Computed values

DFT-r2SCAN predicts that a (110)-oriented surface of Sc$_{5}$Ag$_{4}$In [P4/mmm] (thickness t = 7.2 Å) has a specific surface energy of 1.23 J/m^2.